Computed values

amorphous In-Ga-Zn oxide (In:Ga:Zn = 2:1:1), In atom (bonded to 6 O; 2.50 Å from the defect) at interstitial H (charge +1; as a hydroxyl; nearest metals In at 2.5 Å, In at 2.5 Å, Ga at 2.5 Å, Ga at 2.5 Å and In at 2.9 Å) by r²SCAN (remark: not checked against measurements; a learned potential made the glass; without the cell's charged background, about 0.2 eV higher per unit of positive charge; with the core hole its sign may differ) -> In 1s binding energy shift without final-state effects, relative to the In average in the defect-free film 0.04 eV, initial-state indium 1s core-electron binding energy minus that of the same atom without the defect 0.16 eV
clean Si(100)-p(2×2) buckled-dimer surface after addition of 10.2 Br atoms per nm², recoil ejection of Br from the surface, topmost Br, bonded to 1 surface Si atom, initial velocity along the outward normal, 1.18 nm² supercell, T = 0 K by r²SCAN molecular dynamics (remark: this method missed its lab check on differences between elements' cohesive energies; may be off, as the trajectory didn't conserve energy well) -> ejection threshold energy, Br leaving as Br₃Si 2.95 eV
HfSiO₄ [No. 141], vacancy–La complex (V_O–La_Hf), charge +1, atom: Hf with 7 O at 2.03 to 2.40 Å, 2.5 Å from the defect by r²SCAN ΔSCF (remark: such values missed their lab check, which had only other elements; the frozen core may make Hf's shifts 10 to 20% too large) -> Hf 4f BE shift vs. pristine crystal 0.50 eV, initial-state contribution to the Hf 4f core-level shift relative to the perfect crystal 0.47 eV, final-state contribution to the Hf 4f core-level shift relative to the perfect crystal 0.03 eV
the gas-phase dissociation MnCp(CO)2(NCMe)⁻ (in loosely held pieces) → Mn(CO)2(NCMe) + Cp⁻, NCMe: acetonitrile by ωB97M-V//ωB97X-D3(BJ) (remark: not checked against measurements; the double hybrid and the other functionals disagree; the ion may have a lower form; spin-contaminated) -> reaction energy for dissociation at 0 K 2.66 eV
Al₇BN₈ [No. 8], Fe-on-B substitution (Fe_B), ordered phase of the alloy by HSE06 (remark: this method missed its lab check on levels) -> free-to-bound emission linewidth at room temperature (hole capture in charge state -1) 0.61 eV
Mo [No. 229], interstitial-substitutional C-Cl pair (Cl on the Mo site), pair at 2.76 Å in a cell of 108 lattice sites, no bridging host atoms, 5 Mo in the first shell of C by PBEsol on rescaled r²SCAN geometries (remark: not checked against measurements; the interaction reaches far, so further shells and periodic images may matter) -> pair binding energy (positive when binding is favorable) 0.158 eV
amorphous 2:1:2 indium-gallium-zinc oxide, O atom (bonded to 1 In and 3 Zn at 1.97 to 2.14 Å), defect-free, melt-quenched sample 6 by HSE06 on r²SCAN geometries (remark: such values missed their lab check; a learned potential made the glass; the sign means little, as η is near 1) -> nuclear quadrupole coupling constant C_Q of ¹⁷O 1.87 MHz
Pca21 HfO₂ with S replacing 6.25% of the anions, unstrained Hf₃₂O₆₀S₄ supercell by r²SCAN+rVV10 -> cell volume normalised by the number of cation sites 34.14 Å³, avg. polar displacement of anions vs. ideal fluorite lattice sites 0.352 angstrom
amorphous GaZnO_x (Ga/Zn = 2/1), Ga atom (bonded to 4 O; 3.52 Å from the defect) at an O vacancy (charge +2; the missing O was bonded to 2 Ga and 2 Zn; nearest metals Ga at 2.2 Å, Zn at 2.4 Å, Ga at 2.4 Å, Zn at 2.7 Å and Zn at 2.8 Å) by r²SCAN (remark: such values missed their lab check; a learned potential made the glass) -> quadrupole interaction constant C_Q of the ⁷¹Ga nucleus -11.8 MHz, EFG asymmetry parameter η 0.88
zinc-blende Al₀.₆₇Sc₀.₃₃N co-doped with 4.17% Si on the cation sublattice and 4.17% C on the anion sublattice, no applied stress, one SQS realization with cell contents Al₃₀Sc₁₆Si₂C₂N₄₆ by PBEsol (remark: not checked against measurements) -> unit-cell edge length a 4.532 angstrom
interstitial Ta atom in organosilicate glass (SiCOH) with 25% CH₂ bridges, in the +2 charge state, mean over the most stable site of each cell by r²SCAN (remark: the glass is a bond-switching model) -> q_Bader(Ta) 2.20 e, total magnetisation 1 Bohr magnetons
rutile GeO₂(110) fluorinated to 5.6 terminal F and 5.6 bridging F per nm², etch step *GeF2 + *O + HF(g) + H2O(g) → *GeF2-F + *O-H + H2O(g) (HF splitting its H-F bond over GeF2 and O, with H2O as the proton's relay), initial-state d(Ge–O) = 1.84, 1.84, 1.86, 1.86 Å, d(Ge–F) = 1.92, 1.92 Å, 1.07 nm² surface cell by r²SCAN+rVV10 (remark: sensitive to the slab's thickness) -> E_HOMO − E_vac of the slab before reaction -9.76 eV, vacuum-referenced lowest unoccupied eigenvalue of the slab prior to the step -7.01 eV
bixbyite-phase Y₂O₃(111) after hydroxylation, with 3.1 OH/nm² in bridging positions, C atom (in C6H18N3Ti; bonded to 3 H and N; one of 6 alike) of the adsorbed product of the step O-H* + Ti(NMe2)4 → O-Ti(NMe2)3* + HNMe2, surface coverage 0.52 nm⁻² by r²SCAN ΔSCF on r²SCAN+rVV10 geometries (remark: not checked against measurements; the product may have lower forms) -> C 1s binding energy shift with respect to C bonded to 3 H and N in gaseous tetrakis(dimethylamido)titanium, average of 8 such atoms -1.01 eV, initial-state part of the C 1s shift (relative to C bonded to 3 H and N in gaseous Ti(NMe2)4, a mean over 8 such atoms) 0.00 eV, final-state (screening) part of the C 1s shift (relative to C bonded to 3 H and N in gaseous Ti(NMe2)4, a mean over 8 such atoms) -1.01 eV
monolayer CuAlP₂S₆ in the CuInP₂S₆ structure, antipolar form with alternate rows of cells pointing opposite ways, on the polar phase's lattice by r²SCAN (remark: not checked against measurements) -> energy relative to the polar phase -88.6 meV per 10-atom cell
fluorite PtAl2(110) with 16.2 O atoms per nm², deposited at random and annealed, averaged over 2 configurations, surface cell area 148 Å² by r²SCAN -> mean Al-O bond length between added atoms and substrate 1.80 angstrom
amorphous GaZnO_x (Ga/Zn = 1/1), O atom (bonded to 1 Ga and 2 Zn; 3.56 Å from the defect) at interstitial H (charge -1; as a hydroxyl; nearest metals Ga at 2.5 Å, Ga at 2.6 Å, Zn at 2.6 Å, Zn at 2.9 Å and Zn at 3.4 Å) by HSE06 on r²SCAN geometries (remark: such values missed their lab check; a learned potential made the glass; metals trap two of the electrons; includes a lasting rearrangement of the glass) -> nuclear quadrupole coupling constant C_Q of ¹⁷O 5.31 MHz